- PdGa2Al intermetallic (space group Cmcm): r²SCAN Bader volume averaged over Pd sites 22.9 Å3, Bader volume averaged over Ga sites 15.9 Å3, Bader volume averaged over Al sites 10.4 Å3
- strontium copper sulfide SrCu2S2 (space group Pnma): r²SCAN Bader volume averaged over Sr sites 17.8 Å3, Bader volume averaged over Cu sites 13.1 Å3, Bader volume averaged over S sites 23.0 Å3
- C19H18N2O (space group P-1): r²SCAN+rVV10 Bader volume averaged over C sites 10.0 Å3, Bader volume averaged over H sites 6.7 Å3, Bader volume averaged over O sites 14.5 Å3, Bader volume averaged over N sites 15.8 Å3
- cesium americium oxide Cs2AmO4 (space group I4/mmm): r²SCAN Bader volume averaged over Cs sites 34.5 Å3, Bader volume averaged over Am sites 13.7 Å3, Bader volume averaged over O sites 15.1 Å3